DFT results

| Formula | Space group | System | Functional | Result |
|---|---|---|---|---|
| In4LaNi | Cmcm | - | r2SCAN | modulus of rigidity 36 GPa; E 93 GPa |
| Cu2B2O3I2 | C2 | (001) surface, another cut | r2SCAN | surface energy σ 0.23 J m⁻² |